{"compound": "TiMoN2", "space_group": "P63/mmc", "system": "-1% biaxial strain in the (0001) plane", "method": "revPBE", "density of states within about 0.2 eV of the Fermi level [states/eV per atom]": 0.580}
{"compound": "fluorite-type cobalt disilicide", "space_group": "Fm-3m", "system": "-1.5% biaxial strain in the (001) plane", "method": "r²SCAN", "density of states within about 0.2 eV of the Fermi level [states/eV per atom]": 0.327, "mean Fermi velocity [10⁵ m/s]": 7.779}
{"compound": "SnAs", "space_group": "Fm-3m", "system": "on the lattice of SnSb", "method": "SCAN", "density of states within about 0.2 eV of the Fermi level [states/eV per atom]": 0.410, "mean Fermi velocity [10⁵ m/s]": 12.66}
{"compound": "hcp silver", "space_group": "P6_3/mmc", "system": "started as hcp", "method": "LDA (VWN)", "density of states within about 0.2 eV of the Fermi level [states/eV per atom]": 0.285}
{"compound": "Hf4CO3", "space_group": "Pmmm", "system": "on the lattice of Hf4CN3", "method": "LDA", "density of states within about 0.2 eV of the Fermi level [states/eV per atom]": 0.422}
{"compound": "LiZn", "space_group": "R-3m", "system": "at 6 GPa", "method": "PBEsol", "density of states within about 0.2 eV of the Fermi level [states/eV per atom]": 0.310, "mean Fermi velocity [10⁵ m/s]": 9.911}
{"compound": "LaNiHgSi", "space_group": "Cmmm", "system": "+2% biaxial strain in the (001) plane, other dimensions held", "method": "revPBE", "density of states within about 0.2 eV of the Fermi level [states/eV per atom]": 0.705}
{"compound": "ZrMoN2", "space_group": "P-3m1", "method": "LDA", "density of states within about 0.2 eV of the Fermi level [states/eV per atom]": 0.320, "mean Fermi velocity [10⁵ m/s]": 3.669}
{"compound": "ScTiBiAlO6", "space_group": "R3", "method": "LDA", "density of states within about 0.2 eV of the Fermi level [states/eV per atom]": 0.394, "largest spin moment on one atom [μB]": 0.000}
{"compound": "Ti4C3N", "space_group": "R-3m", "system": "-0.75% biaxial strain in the (0001) plane", "method": "PBE", "density of states within about 0.2 eV of the Fermi level [states/eV per atom]": 0.213, "energy relative to the unstrained cell [meV/atom]": 2.210, "mean in-plane stress, positive in tension [GPa]": -4.484}
{"compound": "SrV2As2", "space_group": "P-3m1", "method": "PBE", "density of states within about 0.2 eV of the Fermi level [states/eV per atom]": 0.496}
{"compound": "Ba4BiSb", "space_group": "I4mm", "method": "r²SCAN", "density of states within about 0.2 eV of the Fermi level [states/eV per atom]": 0.456}
{"compound": "Pt3In3Sn2", "space_group": "Pmm2", "system": "on the lattice of Pt3Cd3Sn2", "method": "PBEsol", "density of states within about 0.2 eV of the Fermi level [states/eV per atom]": 0.476}
{"compound": "MnCo2", "space_group": "P-3m1", "method": "PBEsol", "density of states within about 0.2 eV of the Fermi level [states/eV per atom]": 1.550, "mean Fermi velocity [10⁵ m/s]": 2.838}
{"compound": "chromium ditelluride", "system": "atomically thin sheet, +1.6% uniaxial strain along a shortest lattice vector, other dimensions held", "method": "LDA", "density of states within about 0.2 eV of the Fermi level [states/eV per atom]": 0.635, "spin polarisation near the Fermi level [%]": 71.59, "largest spin moment on one atom [μB]": 2.966, "energy relative to the unstrained cell [meV/atom]": 1.569, "uniaxial stress, positive in tension [N/m]": 0.819}
{"compound": "InAl3C3", "space_group": "P-6m2", "system": "-0.5% uniaxial strain along [0001]", "method": "r²SCAN", "density of states within about 0.2 eV of the Fermi level [states/eV per atom]": 0.201}
{"compound": "Bi2AlRuO6", "space_group": "R3", "method": "rSCAN", "density of states within about 0.2 eV of the Fermi level [states/eV per atom]": 0.408, "spin polarisation near the Fermi level [%]": -99.93, "largest spin moment on one atom [μB]": 0.748}
{"compound": "zinc-blende Sn0.5Ge0.5", "method": "PBE+D3(BJ)", "remark": "doubtful", "density of states within about 0.2 eV of the Fermi level [states/eV per atom]": 0.046}
{"compound": "WTaCSi", "space_group": "R3m", "method": "rSCAN", "density of states within about 0.2 eV of the Fermi level [states/eV per atom]": 0.697, "mean Fermi velocity [10⁵ m/s]": 4.340}
{"compound": "TaMoS4", "system": "atomically thin sheet", "method": "optB86b-vdW", "density of states within about 0.2 eV of the Fermi level [states/eV per atom]": 0.446}
{"compound": "β-NiZn", "space_group": "Pm-3m", "method": "LDA", "density of states within about 0.2 eV of the Fermi level [states/eV per atom]": 0.549, "mean Fermi velocity [10⁵ m/s]": 4.707, "elastic constant C11 [GPa]": 180.3, "elastic constant C12 [GPa]": 196.1, "elastic constant C44 [GPa]": 130.2}
{"compound": "SnCdTe2", "space_group": "R-3m", "system": "+2.25% shear strain between [0001] and [11-20]", "method": "PBEsol", "density of states within about 0.2 eV of the Fermi level [states/eV per atom]": 0.273, "mean Fermi velocity [10⁵ m/s]": 6.540, "energy relative to the unstrained cell [meV/atom]": 1.195, "shear stress [GPa]": 0.590}
{"compound": "AgPbAs", "space_group": "P4_2/mmc", "method": "PBEsol", "density of states within about 0.2 eV of the Fermi level [states/eV per atom]": 0.251, "shear modulus (Hill average) [GPa]": 9.01, "Young's modulus (Hill average) [GPa]": 25.38, "elastic constant C11 [GPa]": 113.2, "elastic constant C12 [GPa]": 32.60, "elastic constant C13 [GPa]": 34.18}
{"compound": "copper gallium oxide", "space_group": "Cmc2_1", "system": "+1.5% biaxial strain in the (001) plane, other dimensions held", "method": "PBE", "density of states within about 0.2 eV of the Fermi level [states/eV per atom]": 0.410}
{"compound": "Hf2CuAl", "space_group": "P3m1", "method": "PBEsol", "density of states within about 0.2 eV of the Fermi level [states/eV per atom]": 0.609, "mean Fermi velocity [10⁵ m/s]": 3.389}
{"compound": "CuSn2", "space_group": "Cmmm", "system": "on the lattice of CuIn2", "method": "rev-vdW-DF2", "density of states within about 0.2 eV of the Fermi level [states/eV per atom]": 0.391}
{"compound": "Pt3PdGe2Si2", "space_group": "Pm", "system": "+0.75% biaxial strain in the (010) plane", "method": "r2SCAN+rVV10", "density of states within about 0.2 eV of the Fermi level [states/eV per atom]": 0.252}
{"compound": "PbHgO2", "space_group": "Pmma", "method": "LDA", "density of states within about 0.2 eV of the Fermi level [states/eV per atom]": 0.226}
{"compound": "TiFePd", "space_group": "Imma", "method": "PBE", "remark": "doubtful", "density of states within about 0.2 eV of the Fermi level [states/eV per atom]": 1.093, "spin polarisation near the Fermi level [%]": -36.14, "largest spin moment on one atom [μB]": 2.353}
{"compound": "Sr2TiFeO6", "space_group": "Fm-3m", "method": "SCAN", "remark": "doubtful: the run may have ended in a false, metastable or unconverged electronic or spin state", "density of states within about 0.2 eV of the Fermi level [states/eV per atom]": 0.353, "spin polarisation near the Fermi level [%]": -100, "largest spin moment on one atom [μB]": 1.608}
{"compound": "Ga2AlSb3", "space_group": "C2/m", "system": "+2% biaxial strain in the (001) plane", "method": "r²SCAN", "density of states within about 0.2 eV of the Fermi level [states/eV per atom]": 0.337, "energy relative to the unstrained cell [meV/atom]": 6.678, "mean in-plane stress, positive in tension [GPa]": 2.229}
{"compound": "Ni3Cu3Si2", "space_group": "Pmm2", "method": "r²SCAN", "density of states within about 0.2 eV of the Fermi level [states/eV per atom]": 0.473}